Calculated properties

At the r²SCAN+rVV10 level, W2CrSe4Te2 (space group P3m1) (at 4 GPa) shows a calculated energy band gap of 0.73 eV.
At the GGA-PBEsol level, tetragonal CdPb4S5 (space group No. 139) (uniaxial [100] strain of +2%) shows a calculated energy band gap of 0.37 eV.